PBE+D3(BJ) gives CuInSSe in P3m1 a density of 5.247 g/cm³, a mean distance to the nearest neighbour of 2.393 Å, a lattice constant a of 4.009 Å, a lattice constant c of 6.580 Å and a mean distance from the Cu site to its 3 nearest neighbours of 2.365 Å.